{"compound": "amorphous In-Ga oxide (In:Ga = 2:1)", "system": "In atom (bonded to 5 O; 3.55 Å from the defect) at an O vacancy holding one H (charge -1; as H on metal; the missing O was bonded to 2 In and 1 Ga; nearest metals Ga at 1.9 Å, In at 2.2 Å, In at 2.3 Å, In at 3.0 Å and In at 3.6 Å)", "method": "LAK on r2SCAN geometries", "remark": "such values missed their lab check, which had only other elements; a learned potential made the glass; it may ionize in a larger cell; metals trap two of the electrons, and in HSE06 such forms are almost never as stable as charge +1; includes a lasting rearrangement of the glass", "¹¹⁵In nuclear quadrupole coupling constant (C_Q) [MHz]": 245}
{"compound": "amorphous In-Zn oxide (In:Zn = 2:1)", "system": "In atom (bonded to 5 O; 2.98 Å from the defect) at interstitial H (charge -1; as H on metal; nearest metals In at 1.8 Å, Zn at 2.2 Å, Zn at 2.5 Å, In at 2.7 Å and In at 3.0 Å)", "method": "HSE06 on r2SCAN geometries", "remark": "such values missed their lab check, which had only other elements; a learned potential made the glass; usually not the lowest form at this charge; includes a lasting rearrangement of the glass", "¹¹⁵In nuclear quadrupole coupling constant (C_Q) [MHz]": -174}
{"compound": "amorphous In2O3", "system": "In atom (bonded to 6 O; to 5 O without the defect; 3.72 Å from the defect) at interstitial H (charge -1; as H on metal; nearest metals In at 1.9 Å, In at 2.0 Å, In at 2.8 Å, In at 3.0 Å and In at 3.3 Å)", "method": "HSE06 on r2SCAN geometries", "remark": "such values missed their lab check, which had only other elements; a learned potential made the glass; usually not the lowest form at this charge", "¹¹⁵In nuclear quadrupole coupling constant (C_Q) [MHz]": 186}